Calculated properties

When Si substituting for Co at the Σ9 (221)[1-10] symmetric tilt grain boundary in fluorite CoSi2 (with 2.36 solute atoms per square nanometre) is calculated with PBEsol + Landauer transport (remark: the same calculation in r2SCAN missed its lab check on pure metals' clean boundaries; may not be converged), the specific resistance added to the clean boundary's is 0.31 fΩ m², the specific resistance is 2.21 fΩ m², the mean electron reflection probability is 64.4 % and the Landauer conductance per area is 0.2918 ×10¹⁵ S/m².

When substitutional Cl on Ti sites at the (131) twin boundary in C54 TiSi2 (areal solute density 1.37 atoms/nm², lattice parameters ordered a < b < c) is calculated with r2SCAN + Landauer transport (remark: this method missed its lab check on pure metals' clean boundaries; may not be converged), the specific resistance added to the clean boundary's is 0.020 fΩ m², the specific resistance is 1.96 fΩ m², the mean electron reflection probability is 55.0 % and the Landauer conductance per area is 0.2805 ×10¹⁵ S/m².

When Cl at the asymmetric 52.2° grain boundary (3 -4 0)/(2 -11 10) (Σ75) in CsCl-type NiAl (lowest arrangement found, 3.25 solute atoms per nm²) is calculated with r2SCAN + Landauer transport (remark: this method missed its lab check on pure metals' clean boundaries; the solute changed the boundary's structure; a lower structure may exist; may not be converged), the specific resistance added to the clean boundary's is 0.377 fΩ m², the specific resistance is 1.10 fΩ m², the mean electron reflection probability (incident from the (3 -4 0) grain) is 52.9 %, the mean electron reflection probability (incident from the (2 -11 10) grain) is 53.3 % and the Landauer conductance per area is 0.4832 ×10¹⁵ S/m².

We ran PBEsol + Landauer transport on Ti at the Σ5 (310)[001] symmetric tilt grain boundary of Ir (fcc) (Ir-site substitution, solute areal density 4.28 nm⁻²) (remark: the same calculation in r2SCAN missed its lab check on pure metals' clean boundaries; may not be converged) and found that its specific resistance added to the clean boundary's is 0.184 fΩ m², its specific resistance is 0.968 fΩ m², its mean electron reflection probability is 66.6 % and its Landauer conductance per area is 0.6876 ×10¹⁵ S/m².

We ran r2SCAN + Landauer transport on Ni at the Σ11 (113)[1-10] STGB in fcc Cu (Cu-site substitution, solute areal density 3.14 nm⁻²) (remark: this method missed its lab check on pure metals' clean boundaries; the solute hardly binds there; the solute's site lies off the boundary plane; may not be converged) and found that its specific resistance added to the clean boundary's is 0.0507 fΩ m², its specific resistance is 0.116 fΩ m², its mean electron reflection probability is 11.6 % and its Landauer conductance per area is 1.003 ×10¹⁵ S/m².

When interstitial O solute at the asymmetric 53° boundary with planes (12 -10 -2 3) and (-4 -6 10 13) in hcp Ru (MLIP stability rank 83/161 (rank 1 most stable), solute coverage 0.77 atoms/nm²) is calculated with PBEsol + Landauer transport (remark: the same calculation in r2SCAN missed its lab check on pure metals' clean boundaries), the specific resistance added to the clean boundary's is 0.034 fΩ m², the specific resistance is 0.822 fΩ m², the mean electron reflection probability (incident from the (12 -10 -2 3) grain) is 52.9 %, the mean electron reflection probability (incident from the (-4 -6 10 13) grain) is 60.0 % and the Landauer conductance per area is 0.6871 ×10¹⁵ S/m².

We ran PBEsol + Landauer transport on the Zn-substituted (112)[1-10] STGB (Si site) of C11b MoSi2 (with 2.44 solute atoms per square nanometre) (remark: the same calculation in r2SCAN missed its lab check on pure metals' clean boundaries; may not be converged; sensitive to the cell, as the crystal has few channels) and found that its specific resistance added to the clean boundary's is 28.3 fΩ m², its specific resistance is 42.0 fΩ m², its mean electron reflection probability is 85.8 % and its Landauer conductance per area is 0.02044 ×10¹⁵ S/m².

When N solute at the Σ5 (310)[001] STGB in bcc Mo (interstitially segregated, 1.27 solute atoms per square nanometre) is calculated with r2SCAN + Landauer transport (remark: this method missed its lab check on pure metals' clean boundaries; may not be converged), the specific resistance added to the clean boundary's is 0.137 fΩ m², the specific resistance is 0.803 fΩ m², the mean electron reflection probability is 49.6 % and the Landauer conductance per area is 0.6181 ×10¹⁵ S/m².

When the fcc Rh Σ5(001) twist GB with F solute (Rh-site substitution, solute areal density 2.77 nm⁻²) is calculated with LAK + Landauer transport (remark: the same calculation in r2SCAN missed its lab check on pure metals' clean boundaries; the solute changed the boundary's structure; may not be converged), the specific resistance added to the clean boundary's is 0.11 fΩ m², the specific resistance is 0.485 fΩ m², the mean electron reflection probability is 53.8 % and the Landauer conductance per area is 1.108 ×10¹⁵ S/m².

We ran LAK + Landauer transport on N_i at the Σ5 (210)[001] STGB in RuAl (CsCl type) (with 0.84 solute atoms per square nanometre) (remark: the same calculation in r2SCAN missed its lab check on pure metals' clean boundaries; may not be converged) and found that its specific resistance added to the clean boundary's is 0.29 fΩ m², its specific resistance is 2.24 fΩ m², its mean electron reflection probability is 74.8 % and its Landauer conductance per area is 0.3345 ×10¹⁵ S/m².

We ran PBEsol + Landauer transport on the C interstitial at the (-5 -3 4)/(-3 2 1) asymmetric GB (31°) of θ-CuAl2 (MLIP stability rank 1/95 (rank 1 most stable), solute coverage 0.91 atoms/nm²) (remark: the same calculation in r2SCAN missed its lab check on pure metals' clean boundaries) and found that its specific resistance added to the clean boundary's is 0.104 fΩ m², its specific resistance is 1.04 fΩ m², its mean electron reflection probability (incident from the (-5 -3 4) grain) is 51.1 %, its mean electron reflection probability (incident from the (-3 2 1) grain) is 49.6 % and its Landauer conductance per area is 0.4862 ×10¹⁵ S/m².